Within DFT-HSE06, a two-dimensional crystal of In6Ga2TeSe7 is found to have a theoretical largest eigenvalue gap in the neighborhood of the Fermi level of 2.255 eV and a theoretical electronic gap between occupied and empty levels of 2.255 eV.